First-principles data

Hg₂ZnTe₃ in I-4m2, No. 119 by r²SCAN+D3(BJ) -> ΔEf -0.28 eV atom⁻¹
uranium oxysulfide (UOS) in P4/nmm, No. 129 by HSE06 (remark: doubtful: it includes the strain energy of another functional's geometry) -> ΔEf -2.96 eV atom⁻¹